Relaxed structures from a DFT study of As on B's site next to Si on B's site in BAs (F-43m)

They can include metastable forms and reference structures, such as a clean host or a free molecule. Learned potentials proposed many of the starting structures, and made any amorphous part.

A periodic cell (As129B126Si, charge +1), relaxed in HSE06:
256
Lattice="-9.5425 9.5425 9.5425 9.5425 -9.5425 9.5425 9.5425 9.5425 -9.5425" pbc="T T T"
As 8.345 8.351 -8.347
B 7.156 9.539 -7.156
B 9.53 7.161 -7.143
As 8.345 5.968 -5.958
As 13.118 5.963 -5.96
As 5.963 8.348 -5.964
As 8.363 10.719 -5.967
As 6 13.061 -5.995
B 4.772 4.778 -4.774
B 9.547 4.779 -4.771
B 7.154 7.158 -4.768
B 4.771 9.537 -4.772
B 7.179 11.899 -4.772
B 4.823 14.222 -4.793
As 8.359 3.593 -3.581
As 13.12 3.578 -3.578
As 5.962 5.967 -3.579
As 10.738 5.967 -3.579
As 8.352 8.347 -3.58
As 5.969 10.723 -3.581
As 3.584 13.094 -3.573
B 4.77 2.398 -2.386
B 9.554 2.4 -2.391
B 14.311 2.385 -2.386
B 2.383 4.778 -2.385
B 7.157 4.775 -2.389
B 11.931 4.774 -2.388
B 4.764 7.156 -2.393
B 9.543 7.156 -2.387
B 2.385 9.537 -2.386
B 7.157 9.536 -2.388
B 4.778 11.91 -2.379
B 2.363 14.222 -2.334
As 3.578 1.228 -1.163
As 8.374 1.217 -1.188
As 5.964 3.586 -1.192
As 10.741 3.583 -1.198
As 3.577 5.967 -1.195
As 8.347 5.966 -1.198
As 1.193 8.348 -1.194
As 5.95 8.347 -1.207
As 3.576 10.723 -1.188
As 8.352 10.73 -1.199
As 1.162 13.061 -1.157
As 5.972 13.098 -1.185
As 3.462 15.334 -1.018
B -0.006 0.005 0.005
B 4.769 0.032 0.037
B 9.549 0 0.002
B 2.381 2.41 0.016
B 7.158 2.394 0.001
B 11.926 2.372 -0.016
B 16.695 2.385 0
B 0.001 4.78 0
B 4.768 4.775 0
B 9.542 4.77 -0.005
B 2.389 7.158 -0.003
B 7.131 7.155 -0.026
B 0.001 9.539 -0.001
B 4.769 9.536 0
B 9.538 9.542 -0.011
B 2.385 11.899 0.022
B 7.163 11.916 0.006
B -0.01 14.307 0.011
B 2.357 16.693 0.042
B 4.79 14.251 0.061
As 8.305 8.352 1.148
As 3.581 -1.195 1.202
As 8.379 -1.192 1.222
As 1.195 1.195 1.193
As 5.969 1.217 1.217
As 10.739 1.191 1.193
As 15.507 1.179 1.182
As -1.185 3.573 1.185
As 3.576 3.593 1.202
As 8.351 3.583 1.194
As 13.123 3.552 1.165
As 1.199 5.968 1.188
As 5.959 5.966 1.19
As 10.731 5.968 1.181
As 3.577 8.347 1.195
As -1.19 8.351 1.188
As 1.19 10.719 1.207
As 5.957 10.73 1.195
As -1.201 13.116 1.2
As 3.575 13.08 1.233
As 1.168 15.499 1.222
B 11.922 4.733 2.349
B 9.473 7.157 2.316
B 4.772 -2.389 2.393
B 9.559 -2.387 2.402
B 14.31 -2.383 2.388
B 2.385 0.001 2.387
B 7.159 0 2.392
B 11.928 -0.004 2.385
B 0.003 2.383 2.386
B 4.766 2.4 2.397
B 9.54 2.382 2.383
B 14.313 2.361 2.368
B -2.375 4.764 2.375
B 2.386 4.779 2.39
B 7.152 4.77 2.385
B 0.014 7.161 2.373
B 4.77 7.156 2.386
B -2.381 9.547 2.379
B 2.387 9.534 2.394
B 7.146 9.542 2.381
B 0.001 11.926 2.389
B 4.771 11.905 2.41
B -2.385 14.323 2.387
B 2.383 14.307 2.397
As 10.585 8.463 3.428
As 8.349 -3.573 3.582
As 13.12 -3.574 3.578
As 1.196 -1.196 3.58
As 5.964 -1.192 3.582
As 10.743 -1.194 3.586
As 3.579 1.193 3.58
As 8.35 1.191 3.582
As 13.123 1.184 3.576
As 1.2 3.575 3.576
As 5.959 3.583 3.584
As 10.736 3.567 3.58
As -1.164 5.956 3.553
As 3.578 5.967 3.581
As 8.338 5.968 3.574
As 1.194 8.347 3.581
As 5.96 8.349 3.578
As -3.565 8.352 3.578
As -1.192 10.738 3.58
As 3.577 10.722 3.592
As 8.318 10.763 3.575
As 1.191 13.117 3.586
As 5.953 13.126 3.584
Si 11.884 7.14 4.727
B -2.344 7.151 4.743
B 4.765 -4.767 4.774
B 9.535 -4.76 4.772
B 2.386 -2.385 4.772
B 7.154 -2.383 4.772
B 11.93 -2.385 4.773
B 0.009 -0.008 4.772
B 4.766 -0.003 4.771
B 9.542 -0.004 4.771
B 2.389 2.383 4.771
B 7.141 2.372 4.769
B 11.928 2.373 4.771
B 9.506 4.733 4.765
B 0.011 4.765 4.769
B 4.769 4.774 4.774
B 2.386 7.157 4.772
B 7.15 7.157 4.772
B 0.002 9.544 4.77
B 4.77 9.537 4.778
B 2.386 11.925 4.774
B -2.369 11.952 4.767
As -3.404 5.792 5.848
As 13.119 -5.951 5.962
As 8.319 -5.93 5.964
As 5.953 -3.568 5.964
As 10.735 -3.574 5.963
As 3.578 -1.194 5.964
As 8.348 -1.194 5.964
As 13.119 -1.195 5.962
As 1.206 1.18 5.963
As 5.956 1.185 5.963
As 10.733 1.184 5.966
As -1.152 3.538 5.961
As 3.579 3.578 5.963
As 8.322 3.552 5.966
As 1.197 5.963 5.961
As 5.96 5.965 5.965
As -1.183 8.347 5.967
As 3.578 8.348 5.963
As 8.338 8.353 5.963
As 1.194 10.736 5.965
As 5.96 10.737 5.965
As -3.549 10.77 5.963
As 10.623 5.832 6.099
As -4.869 7.229 7.059
B 9.487 -7.097 7.164
B 7.139 -4.751 7.155
B 4.766 -2.381 7.155
B 9.545 -2.384 7.153
B 2.392 -0.005 7.156
B 7.151 -0.006 7.154
B 0.025 2.363 7.157
B 4.77 2.385 7.154
B 9.525 2.361 7.156
B -2.325 4.708 7.175
B 2.388 4.776 7.151
B 7.149 4.77 7.157
B 0.007 7.154 7.158
B 4.77 7.161 7.152
B 9.505 7.164 7.196
B 2.385 9.539 7.152
B 7.152 9.546 7.16
B -2.349 9.574 7.154
As 8.342 -8.341 8.349
As 5.963 -5.963 8.345
As 3.579 -3.578 8.345
As 8.353 -3.574 8.342
As 1.193 -1.193 8.345
As 5.962 -1.194 8.346
As 3.579 1.194 8.346
As 8.339 1.179 8.35
As 1.198 3.583 8.339
As 5.959 3.579 8.349
As 3.579 5.975 8.339
As 5.96 8.349 8.348
As 1.196 8.351 8.349
As 3.578 10.728 8.341
As 10.727 -5.95 8.351
As -1.176 5.957 8.354
As 8.323 5.961 8.376
As -8.351 8.352 8.363
As -3.429 8.468 8.499
B 4.772 -4.773 9.535
B 2.386 -2.386 9.536
B 7.169 -2.381 9.528
B 4.775 0.004 9.538
B 2.39 2.404 9.524
B 7.157 2.385 9.538
B 0.009 4.768 9.546
B 4.77 4.792 9.525
B 2.387 7.159 9.539
B 4.768 9.537 9.536
B -2.34 7.141 9.588
B 7.142 7.162 9.555
As 5.99 -3.581 10.708
As 3.578 -1.19 10.724
As 1.189 1.22 10.704
As 5.963 1.202 10.728
As -1.193 3.58 10.735
As 3.578 3.612 10.705
As 1.197 5.97 10.735
As 5.956 5.969 10.739
As 3.578 8.349 10.734
As -3.574 5.957 10.753
B 4.811 -2.379 11.891
B 2.393 0.044 11.883
B -0.001 2.393 11.927
B 4.779 2.445 11.872
B -2.382 4.768 11.937
B 2.387 4.782 11.921
As 3.713 -3.71 13.008
As 3.589 1.276 13.054
As 1.187 3.598 13.115
As 5.965 3.593 13.113
B 4.844 0.129 14.222
B -0.045 0.044 14.321
B -2.404 2.404 14.319
B 2.379 2.415 14.307
As 3.247 -0.6 15.175
As 1.126 1.276 15.517
B 2.294 0.129 16.772

A periodic cell (As129B126Si, net moment 1 μB), relaxed in HSE06:
256
Lattice="-9.5425 9.5425 9.5425 9.5425 -9.5425 9.5425 9.5425 9.5425 -9.5425" pbc="T T T"
As 8.323 8.324 -8.324
B 7.146 9.53 -7.147
As 10.728 8.347 -5.963
As 5.957 8.353 -5.958
As 8.345 10.732 -5.961
As 5.965 13.118 -5.966
B 4.772 4.775 -4.773
B 14.307 4.774 -4.771
B 7.158 7.157 -4.775
B 11.924 7.158 -4.772
B 4.765 9.536 -4.766
B 4.771 14.307 -4.772
As 3.576 3.589 -3.577
As 8.352 3.576 -3.573
As 13.112 3.58 -3.58
As 5.967 5.969 -3.58
As 10.732 5.963 -3.58
As 8.351 8.348 -3.581
As 3.576 8.352 -3.577
As 5.967 10.727 -3.581
As 3.586 13.097 -3.587
B 4.813 2.427 -2.386
B 9.542 2.384 -2.382
B 14.304 2.392 -2.389
B 2.384 4.782 -2.385
B 7.174 4.79 -2.388
B 11.923 4.775 -2.386
B 4.774 7.161 -2.389
B 9.547 7.162 -2.388
B 2.384 9.539 -2.385
B 7.162 9.54 -2.388
B 4.779 11.913 -2.388
B 2.394 14.28 -2.395
As 17.681 1.397 -1.372
As 1.299 17.272 -1.301
As 8.351 1.194 -1.192
As 13.12 1.194 -1.194
As 1.19 3.589 -1.191
As 5.993 3.613 -1.189
As 10.734 3.579 -1.194
As 3.583 5.975 -1.193
As 8.36 5.975 -1.194
As 1.192 8.351 -1.193
As 5.968 8.351 -1.196
As 3.578 10.729 -1.196
As 1.192 13.105 -1.194
As 5.992 13.086 -1.196
As 3.646 15.418 -1.189
As 3.703 1.331 -1.056
B 4.811 -0.002 0.039
B 14.312 0.002 -0.001
B 7.163 2.39 0.001
B 11.927 2.384 -0.005
B 16.637 2.441 0.013
B -0.003 4.782 0.002
B 4.804 4.816 0.003
B 9.544 4.773 -0.002
B 2.386 7.161 0
B 7.17 7.17 -0.002
B 11.919 7.164 0
B 0.001 9.54 -0.002
B 4.769 9.539 -0.005
B 2.386 11.917 -0.001
B 7.173 11.908 -0.003
B -0.006 14.287 0.005
B 4.82 14.254 0.004
B 2.454 2.508 0.071
B 2.476 16.499 0.086
As 8.351 -1.187 1.186
As 5.989 1.199 1.221
As 10.737 1.183 1.182
As 15.502 1.189 1.197
As -1.198 3.592 1.197
As 8.355 3.579 1.192
As 13.118 3.576 1.186
As 3.632 3.67 1.235
As 1.193 5.974 1.197
As 5.985 5.989 1.195
As 10.735 5.963 1.191
As -1.19 8.352 1.189
As 3.578 8.351 1.193
As 8.355 8.356 1.19
As 1.189 10.73 1.192
As 5.96 10.729 1.184
As -1.2 13.104 1.199
As 3.582 13.102 1.195
As 1.187 15.438 1.249
As 1.371 1.397 1.403
B 9.544 -2.372 2.371
B 2.423 -0.001 2.438
B 7.17 -0.002 2.398
B 11.93 -0.003 2.38
B -0.014 2.441 2.447
B 4.787 2.401 2.4
B 9.544 2.366 2.369
B 14.311 2.384 2.383
B -2.39 4.779 2.389
B 2.391 4.809 2.412
B 7.161 4.774 2.383
B 11.926 4.759 2.375
B -0.002 7.162 2.388
B 4.774 7.164 2.388
B 9.542 7.156 2.384
B -2.379 9.54 2.378
B 2.379 9.54 2.382
B 7.144 9.54 2.371
B -0.002 11.917 2.391
B 4.768 11.918 2.382
B -2.386 14.311 2.385
B 2.386 14.268 2.418
B -0.009 16.685 2.395
As 10.737 3.544 3.55
As 8.347 -3.554 3.556
As 13.122 -3.574 3.574
As 5.964 -1.192 3.579
As 10.737 -1.191 3.574
As 3.611 1.199 3.609
As 8.358 1.187 3.582
As 13.123 1.185 3.575
As 1.195 3.621 3.616
As 5.975 3.585 3.59
As 13.119 5.949 3.566
As -1.193 5.97 3.583
As 3.582 5.986 3.597
As 8.354 5.957 3.574
As -3.564 8.351 3.563
As 1.191 8.352 3.582
As 5.963 8.35 3.577
As -1.195 10.731 3.581
As 3.567 10.73 3.571
As 8.32 10.741 3.552
As -3.58 13.121 3.579
As 1.189 13.095 3.599
As 5.952 13.128 3.566
As -1.189 15.496 3.585
As 3.571 15.501 3.58
B 9.539 -4.727 4.737
B 9.537 4.712 4.721
B -4.746 9.543 4.745
B 9.503 9.541 4.731
B 7.154 -2.379 4.768
B 11.93 -2.381 4.768
B 0 0.002 4.771
B 4.788 -0.002 4.789
B 9.547 -0.003 4.772
B -2.384 2.384 4.772
B 2.388 2.392 4.78
B 7.159 2.375 4.774
B 11.929 2.37 4.762
B -0.001 4.798 4.797
B 4.77 4.774 4.777
B 7.155 7.149 4.77
B 11.922 7.133 4.752
B -2.386 7.158 4.773
B 2.384 7.169 4.784
B -0.002 9.541 4.775
B 4.752 9.541 4.753
B -2.385 11.929 4.773
B 2.382 11.914 4.781
B -0.002 14.302 4.78
As 8.307 -5.873 5.909
As 10.731 5.876 5.895
As -5.905 8.306 5.904
As 5.933 10.742 5.93
As 5.944 -3.557 5.96
As 10.734 -3.567 5.958
As 3.572 -1.188 5.964
As 8.349 -1.191 5.963
As 1.193 1.194 5.964
As 5.97 1.188 5.974
As 10.737 1.186 5.963
As -1.187 3.576 5.966
As 3.579 3.58 5.972
As 8.347 3.559 5.96
As -3.567 5.949 5.965
As 1.193 5.979 5.979
As 5.961 5.959 5.971
As -1.194 8.349 5.967
As 8.345 8.339 5.967
As 3.577 8.355 5.97
As -3.574 10.736 5.965
As 1.191 10.729 5.972
B 9.47 -7.034 7.087
B 9.456 6.956 7.065
B 7.104 9.541 7.118
B 7.129 -4.733 7.151
B 4.758 -2.373 7.157
B 9.542 -2.381 7.156
B 2.38 0.001 7.157
B 7.16 -0.002 7.163
B 0.004 2.384 7.157
B 4.76 2.371 7.16
B 9.542 2.375 7.156
B 7.124 4.726 7.155
B -2.376 4.759 7.158
B 2.385 4.775 7.161
B -4.753 7.133 7.162
B -0.001 7.164 7.165
B 4.771 7.158 7.16
B -2.384 9.544 7.158
B 2.385 9.543 7.161
Si -7.315 9.595 7.314
As 5.925 -5.921 8.346
As 3.562 -3.564 8.348
As 8.345 -3.568 8.348
As 1.191 -1.19 8.349
As -1.183 1.183 8.347
As 1.193 3.579 8.349
As -1.192 5.963 8.349
As -3.574 8.35 8.35
As 1.193 8.352 8.35
As 5.96 -1.191 8.351
As 3.57 1.186 8.35
As 8.35 1.187 8.352
As 5.942 3.552 8.352
As 8.293 5.895 8.354
As 3.579 5.963 8.351
As 5.962 8.347 8.356
As -9.139 9.762 9.138
B 4.745 -4.745 9.543
B 7.154 -2.381 9.544
B 0.006 0 9.541
B 4.766 -0.001 9.544
B 2.381 2.384 9.542
B 7.151 2.375 9.544
B 0.001 4.773 9.54
B 4.762 4.76 9.543
B -2.385 7.156 9.542
B 2.387 7.162 9.537
B 0 9.542 9.536
B 7.147 7.142 9.55
As 5.959 -3.573 10.735
As 3.575 -1.193 10.735
As 1.191 1.194 10.733
As 5.96 1.188 10.737
As -1.193 3.579 10.729
As 3.572 3.576 10.732
As -3.575 5.957 10.73
As 1.193 5.975 10.724
As 5.956 5.953 10.731
As -5.968 8.339 10.739
As 3.58 8.348 10.733
B 4.769 -2.385 11.927
B 2.383 0.002 11.926
B -0.002 2.39 11.921
B 4.769 2.387 11.927
B -2.384 4.774 11.923
B 2.387 4.79 11.91
B -4.771 7.149 11.929
B 4.774 7.157 11.926
As 1.192 -1.193 13.115
As 3.577 1.193 13.115
As 1.188 3.613 13.091
B -2.401 2.401 14.297
B 2.385 2.427 14.271
As 1.055 1.331 15.381

A periodic cell (As129B126Si, charge -1), relaxed in HSE06:
256
Lattice="-9.5425 9.5425 9.5425 9.5425 -9.5425 9.5425 9.5425 9.5425 -9.5425" pbc="T T T"
As 5.944 8.343 -5.943
As 10.606 8.193 -5.827
B 7.144 7.142 -4.759
B 4.76 9.543 -4.761
B 11.933 7.109 -4.718
B 9.507 9.539 -4.735
As 5.953 5.957 -3.569
As 8.323 8.344 -3.555
As 5.965 10.735 -3.579
As 10.733 5.926 -3.545
B 4.772 2.388 -2.385
B 9.544 2.372 -2.373
B 14.312 2.387 -2.389
B 11.928 4.75 -2.365
B 7.161 4.767 -2.385
B 4.767 7.166 -2.386
B 9.541 7.152 -2.379
B 7.145 9.544 -2.373
B 4.774 11.921 -2.389
As 3.569 1.197 -1.198
As 8.351 1.188 -1.188
As 13.123 1.195 -1.191
As 5.971 3.586 -1.191
As 10.736 3.565 -1.18
As 3.583 5.98 -1.198
As 8.351 5.964 -1.187
As 13.112 5.968 -1.189
As 5.96 8.355 -1.186
As 3.578 10.734 -1.194
As 5.982 13.098 -1.194
As 3.626 15.421 -1.233
B 2.472 2.571 -0.102
B 2.452 16.58 -0.066
B 9.543 0.004 0.008
B 7.158 2.386 -0.001
B 11.93 2.38 0.007
B 16.677 2.403 -0.03
B 4.839 4.844 -0.012
B 9.544 4.768 0.003
B 2.387 7.164 -0.002
B 7.179 7.181 0.003
B 11.922 7.161 -0.001
B 0.001 9.544 0
B 4.769 9.545 0.004
B 2.385 11.924 -0.002
B 0 14.306 -0.001
B 4.802 14.272 -0.003
As 0.445 -0.056 0.444
As 8.351 -1.192 1.191
As 13.122 -1.193 1.192
As 5.967 1.193 1.193
As 10.736 1.192 1.195
As 15.513 1.193 1.18
As 8.35 3.579 1.194
As 13.124 3.579 1.19
As 3.66 3.678 1.175
As 1.193 5.976 1.192
As 6 6.005 1.194
As 10.736 5.964 1.193
As 3.578 8.355 1.193
As 8.364 8.363 1.194
As 1.19 10.733 1.19
As 5.968 10.733 1.194
As 3.583 13.11 1.192
As 1.196 15.495 1.195
As 1.54 1.97 1.539
Si 2.204 -0.097 2.203
B 7.158 -0.001 2.384
B 11.929 -0.001 2.381
B 16.663 -0.011 2.407
B 4.788 2.408 2.379
B 9.542 2.381 2.381
B 14.319 2.381 2.378
B 2.396 4.81 2.395
B 7.168 4.785 2.385
B 11.929 4.767 2.381
B -0.001 7.164 2.386
B 4.783 7.174 2.387
B 9.548 7.159 2.386
B 2.379 9.545 2.379
B 7.164 9.547 2.387
B -0.001 11.924 2.385
B 4.772 11.923 2.385
B 2.386 14.301 2.386
B -0.101 2.571 2.471
B -0.065 16.58 2.451
As 5.972 -1.192 3.582
As 10.735 -1.187 3.57
As -1.197 1.197 3.568
As 3.632 1.22 3.631
As 8.349 1.194 3.577
As 13.123 1.188 3.57
As 5.974 3.591 3.574
As 10.736 3.568 3.566
As -1.197 5.98 3.583
As 3.586 5.992 3.585
As 8.356 5.968 3.577
As 1.194 8.355 3.577
As 5.966 8.36 3.579
As -1.193 10.734 3.578
As 3.568 10.733 3.568
As 1.192 13.11 3.582
As 5.967 13.115 3.576
As -1.232 15.421 3.625
As 3.58 15.495 3.58
As 1.175 3.679 3.659
B 9.539 -4.756 4.757
B 7.16 -2.387 4.768
B 11.925 -2.373 4.761
B 4.804 0.004 4.804
B 9.541 0.001 4.767
B -2.384 2.388 4.771
B 2.38 2.408 4.788
B 7.158 2.387 4.771
B 11.929 2.373 4.757
B -0.011 4.844 4.838
B 4.771 4.778 4.77
B 9.544 4.752 4.752
B 14.315 4.766 4.763
B -2.385 7.166 4.766
B 2.387 7.174 4.782
B 7.159 7.16 4.77
B 11.931 7.151 4.764
B -4.761 9.543 4.759
B 0.004 9.545 4.768
B 9.542 9.54 4.772
B 4.754 9.552 4.753
B -2.388 11.921 4.773
B 2.385 11.923 4.771
B -0.003 14.272 4.801
B 4.773 14.308 4.772
As 8.35 -5.949 5.949
As 10.734 -3.557 5.945
As 13.125 3.558 5.945
As 10.737 5.933 5.936
As -5.942 8.343 5.943
As 5.942 10.733 5.941
As 13.112 -5.963 5.966
As 5.963 -3.578 5.963
As 3.583 -1.192 5.971
As 8.35 -1.19 5.963
As 13.114 -1.187 5.965
As 1.194 1.193 5.966
As 5.983 1.191 5.982
As 10.735 1.191 5.96
As -1.19 3.586 5.97
As 3.575 3.591 5.974
As 8.351 3.575 5.96
As -3.569 5.957 5.953
As 1.194 6.005 5.999
As 5.964 5.967 5.964
As -1.185 8.355 5.96
As 3.58 8.36 5.966
As 8.341 8.357 5.963
As -3.578 10.735 5.964
As 1.194 10.733 5.967
As -1.193 13.098 5.982
As 3.577 13.115 5.966
B 11.922 -4.737 7.131
B 11.934 4.736 7.13
B -4.759 7.142 7.143
B 9.532 7.116 7.112
B -2.372 9.544 7.144
B 7.122 9.566 7.122
B 7.155 -4.767 7.154
B 4.769 -2.387 7.159
B 9.542 -2.378 7.152
B 2.385 -0.001 7.158
B 7.168 0.003 7.167
B 11.924 0.002 7.158
B 0 2.386 7.157
B 4.772 2.387 7.157
B 9.542 2.382 7.154
B -2.384 4.767 7.16
B 2.386 4.785 7.167
B 7.155 4.766 7.154
B 0.003 7.181 7.178
B 4.77 7.16 7.158
B 2.388 9.547 7.163
As 10.872 8.179 8.207
As 5.949 -5.949 8.349
As 10.721 -5.919 8.296
As 8.345 -3.568 8.344
As 5.963 -1.19 8.349
As 10.734 -1.19 8.349
As 3.577 1.194 8.348
As 1.195 3.579 8.349
As 5.961 3.575 8.35
As 10.736 3.57 8.345
As 8.347 5.954 8.346
As -3.554 8.344 8.322
As 5.964 8.357 8.34
As 8.282 10.773 8.281
As 1.192 -1.192 8.35
As -1.187 1.188 8.351
As 8.355 1.19 8.354
As -1.187 5.964 8.35
As 3.578 5.968 8.355
As 1.194 8.363 8.364
B 4.758 -4.756 9.539
B 9.538 -4.755 9.537
B 7.153 -2.378 9.541
B 0.009 0.004 9.542
B 4.768 0.001 9.541
B -2.372 2.372 9.543
B 2.381 2.381 9.542
B 7.155 2.382 9.541
B 0.004 4.768 9.543
B 4.752 4.753 9.543
B 7.113 7.116 9.531
B -2.379 7.152 9.54
B 2.386 7.159 9.547
B -4.734 9.539 9.507
B 4.773 9.54 9.541
As -5.826 8.193 10.605
As 8.297 -5.919 10.72
As 5.946 -3.557 10.733
As 3.571 -1.187 10.734
As 8.35 -1.19 10.733
As 1.196 1.192 10.735
As 5.96 1.191 10.734
As -1.179 3.565 10.735
As 3.567 3.568 10.735
As 8.346 3.57 10.736
As -3.544 5.926 10.733
As 5.936 5.933 10.736
As 1.193 5.964 10.735
As 8.208 8.179 10.871
B 7.131 -4.737 11.922
B 4.762 -2.373 11.925
B 2.382 -0.001 11.928
B 7.158 0.002 11.923
B 0.008 2.38 11.929
B 4.758 2.373 11.928
B -2.364 4.75 11.927
B 7.13 4.736 11.933
B 2.382 4.767 11.929
B -4.718 7.109 11.932
B 0 7.161 11.922
B 4.764 7.151 11.93
As 5.967 -5.963 13.111
As 3.579 -3.581 13.114
As 1.193 -1.193 13.122
As 5.966 -1.187 13.113
As -1.191 1.195 13.123
As 3.571 1.188 13.123
As 1.191 3.579 13.123
As 5.945 3.558 13.124
As -1.188 5.968 13.112
As 3.572 5.962 13.121
B -2.388 2.387 14.311
B 2.379 2.382 14.318
B 4.764 4.766 14.315
As 1.181 1.193 15.513
B 2.408 -0.011 16.662
B -0.029 2.403 16.677
